DFT results

r2SCAN+rVV10 run on isolated Al adatom on Ta(110) under 3% biaxial tensile strain finished: d_min(adatom–Ta) at the saddle point of the lowest-energy hopping path = 2.61 angstrom, h_TS of the easiest hop (zero at the clean surface's outermost atom) = 1.93 angstrom, net Bader charge at the saddle point of the lowest-energy hopping path = 0.09 e, absolute value of the Hirshfeld-projected spin moment on the adatom, easiest-hop TS = 0.00 μB